Computed values

- Co diffusion along the symmetric tilt grain boundary of hcp Ru with boundary plane (20$\bar{2}$1) and tilt axis [1$\bar{2}$10]: DFT (r2SCAN) (remark: this method missed its lab check) E(substitutional Co) − E(most stable Co state there) 0.00 eV, energy of substitutional Co paired with an Ru-site vacancy, relative to the lowest-energy Co state there 1.86 eV